HSE06-D3(BJ)//r2SCAN+rVV10 gives the reaction O-Ru(C5H5)* + O3 → O-Ru(C5H5O3)* (oxidant's insertion; following O-H* + RuCp2 → O-Ru(C5H5)* + CpH; the grafted Ru is bonded to one O and one OH of the surface) on α-cristobalite SiO2(101) with 4.9 single silanols per nm² (1.63 nm² cell) (remark: not checked against measurements; a barrierless path may exist; a spin crossing wasn't calculated; its electronic state is in doubt; one determinant describes ozone poorly) a transition state energy with respect to the isolated reactants of -0.05 eV and an E$_a$,rev of 1.39 eV.